Simulation summary

1. cubic Li$_{2}$CdSn (#216): HISS shear modulus (Hill average) 29.43 GPa, Young's modulus (Hill average) 72.20 GPa, elastic constant C11 60.24 GPa, elastic constant C12 35.95 GPa, elastic constant C44 52.43 GPa, Poisson's ratio (Hill average) 0.227